Simulation summary

PBEsol gives AlGa3N2AsSb in No. 25 a bulk modulus of 90 GPa. PBEsol gives YAuZn2Ga in I-4m2 a bulk modulus of 98 GPa. HSEsol gives In2GaTe2Se in No. 164 a bulk modulus of 57 GPa. rVV10 gives NiSe6Br2 in P-1 a bulk modulus of 23 GPa. MACE-MPA-0+D3(BJ) (machine-learned potential) gives Li3TaSSe3 in R3m a bulk modulus of 13 GPa. PBEsol predicts that TiMo2 in No. 227 has a bulk modulus of 210 GPa. PET-OMat-S (machine-learned potential) predicts that VWMo2Si8 in Pmmm has a bulk modulus of 198 GPa. PET-MAD-S 1.6 (machine-learned potential) predicts that Ag2CuSbSe4 in No. 82 has a bulk modulus of 51 GPa. PET-OMat-S (machine-learned potential) gives Ta3Ag2Au in C2/m a bulk modulus of 167 GPa. MACE-MPA-0 (machine-learned potential) gives Y2ScAu3O6 in No. 12 a bulk modulus of 115 GPa. HISS gives RbYSTe in No. 160 a bulk modulus of 38 GPa. PET-MAD-S 1.6 (machine-learned potential) gives La2Zr3Zn2 in No. 160 a bulk modulus of 55 GPa. vdW-DF2 gives Mg6ZrO8 in Fm-3m a bulk modulus of 121 GPa. MACE-MPA-0 (machine-learned potential) predicts that MgZnSe2 in No. 156 has a bulk modulus of 50 GPa. PET-OMAD-S (machine-learned potential) gives SrAu2Ga in R-3m a bulk modulus of 60 GPa. PET-OMAD-S (machine-learned potential) predicts that Nb4Mo in No. 87 has a bulk modulus of 167 GPa. HSE06 gives VNi6Sn in P4/mmm a bulk modulus of 204 GPa. PET-OMAD-S (machine-learned potential) gives ZnGa2Se3Te in No. 1 a bulk modulus of 38 GPa. PET-OMAD-S (machine-learned potential) predicts that Cs2KRbAg2Sb2 in No. 6 has a bulk modulus of 15 GPa. PBEsol predicts that HfZrCO in No. 123 has a bulk modulus of 244 GPa. PBEsol gives ZrSiNbN3 in No. 156 a bulk modulus of 279 GPa. PBEsol predicts that AuNiSn in P4/nmm has a bulk modulus of 128 GPa. GAM predicts that La2YO3 in No. 164 has a bulk modulus of 107 GPa. HSE06 predicts that Ni2AuAl in No. 123 has a bulk modulus of 183 GPa.